We ran DFT-r2SCAN on Ce2PdN2H2 [I4/mmm] and found that its magnetic moment per atom is 0.00 μB/atom.
When SrAlBO4 [P21/c] is calculated with DFT-r2SCAN, the mass per unit volume is 3.92 g cm⁻³ and the cohesive energy E_c is 6.36 eV per atom.
We ran r2SCAN+U fit to orders on RbCoO2 [I-42d] (transition: Néel) and found that its Weiss constant from a fit to ordered spin states is -1448 K, its magnon band width W_mag (fit to spin configurations) is 150 meV and its spin-wave velocity v_sw from exchange constants fitted to different magnetic orders is 47.4 km s⁻¹.
When PBr3 [Pnma] is calculated with r2SCAN+rVV10, the ΔH_f is -0.40 eV per atom.
We ran DFT-r2SCAN on Li2BeGe [P63/mmc] and found that its cell volume per atom is 14.2 Å^3/atom.
When the silver tin fluoride AgSnF6 [P-1] is calculated with DFT-PBE, the mass per unit volume is 4.28 g cm⁻³, the decomposition energy ΔE_d (compound minus competing phases) is -34 meV/atom and the cohesive energy E_c is 3.52 eV per atom.
When the nickel vanadium fluoride NiVF6 [R-3] is calculated with r2SCAN+U, the highest magnetic moment on any atom is 1.75 Bohr magnetons, the J_s is 0.00 T and the energy by which FM order is favored over the best competing order is -8.2 meV per magnetic atom.
We ran DFT-HSE06 on CsTa(AsO4)2 [C2/m] and found that its calculated bandgap energy is 4.91 eV.
When the sodium rhodium hydride NaRhH6 [Amm2] is calculated with DFT-r2SCAN, the cell volume per atom is 9.5 Å^3/atom.
We ran DFT-HSE06 on Na3Ca(SO4)2F [Fmm2] and found that its ΔH_f is -2.14 eV per atom.
We ran DFT-r2SCAN on CoRuSb4 [C2/m] and found that its cell volume per atom is 20.8 Å^3/atom.
We ran DFT-r2SCAN on KSc(CO3)2 [R-3m] and found that its magnetic moment per atom is 0.00 μB/atom.
We ran DFT-r2SCAN on the lead titanium technetium oxide Pb2TiTcO6 [Pnc2] and found that its magnetic moment per atom is 0.00 μB/atom.
We ran HSEsol on the thallium gallium sulfide TlGaS2 [I-4m2] and found that its calculated direct band gap is 2.39 eV, its mass per unit volume is 6.24 g cm⁻³ and its decomposition energy ΔE_d (compound minus competing phases) is 60 meV/atom. Experimentally, TlGaS2 (C2/c) has a density of 5.72 g/cm³ (single crystal, 293 K). Experimentally, TlGaS2 (monoclinic, C2/c) has a smallest direct gap of 2.62 eV (single crystal, low temperature, exciton peak plus estimated exciton binding energy, exciton absorption).
We ran r2SCANh on the magnesium beryllium hydride MgBeH4 [I-4] and found that its ΔH_f is -0.15 eV per atom.
We ran DFT-r2SCAN on LiRh3Pb2 intermetallic [P6/mmm] and found that its cell volume per atom is 20.1 Å^3/atom.
When perovskite-type YRh3B is calculated with DFT-PBE, the bulk modulus B is 183 GPa.
When the lithium barium phosphide LiBaP [P63/mmc] is calculated with r2SCANh, the calculated direct band gap is 1.84 eV and the mass per unit volume is 3.79 g cm⁻³.
When GdHfSn intermetallic [Pnma] is calculated with DFT-r2SCAN, the highest magnetic moment on any atom is 7.33 Bohr magnetons, the J_s is 1.29 T, the magnitude of the spin polarisation of the Fermi-level density of states is 10 % and the energy by which FM order is favored over the best competing order is 2 meV per magnetic atom.
We ran DFT-HSE06 on KAgZnO2 [Cmcm] and found that its cell volume per atom is 16.2 Å^3/atom.
When the erbium nickel boride ErNi2B2 [C2/c] (no spin) is calculated with DFT-PBE, the ΔH_f is -0.57 eV per atom.
When Au2O [Pn-3m] is calculated with DFT-r2SCAN, the ΔH_f is 0.06 eV per atom.
We ran DFT-r2SCAN on Sc2ZnGa intermetallic [Fm-3m] and found that its mass per unit volume is 5.06 g cm⁻³, its decomposition energy ΔE_d (compound minus competing phases) is 2 meV/atom, its cohesive energy E_c is 3.65 eV per atom and its D(E_F) is 0.65 per eV per atom.
We ran r2SCAN+U on V2SiO7 [P42/m] and found that its ΔH_f is -2.47 eV per atom.
We ran DFT-r2SCAN on the magnesium aluminum nitride Mg3AlN3 [R3m] and found that its mass per unit volume is 2.85 g cm⁻³, its decomposition energy ΔE_d (compound minus competing phases) is 71 meV/atom and its cohesive energy E_c is 4.35 eV per atom. Experiment gives Mg3AlN3 (hexagonal) a density of 2.8 g/cm³.
When Li2RaCoO4 [I-42m] is calculated with r2SCAN+U, the calculated bandgap energy is 1.65 eV.
We ran r2SCAN+rVV10 on cubic CsCaBr3 and found that its ΔH_f is -2.25 eV per atom.
We ran r2SCAN+rVV10 on the francium lanthanum sulfide FrLaS2 [R-3m] and found that its ΔH_f is -2.15 eV per atom.
We ran r2SCAN+rVV10 on Ca7N [C2/m] and found that its cell volume per atom is 34.1 Å^3/atom.
We ran DFT-PBEsol on LaGa2 intermetallic [P6/mmm] and found that its mass per unit volume is 6.67 g cm⁻³ and its D(E_F) is 0.53 per eV per atom.
When the manganese cobalt boride MnCo3B2 [Fmm2] is calculated with DFT-r2SCAN, the mass per unit volume is 7.90 g cm⁻³, the decomposition energy ΔE_d (compound minus competing phases) is 20 meV/atom, the cohesive energy E_c is 5.23 eV per atom and the D(E_F) is 0.51 per eV per atom.
When HgIn2SeS3 [P1] is calculated with r2SCAN+rVV10, the calculated direct band gap is 1.33 eV.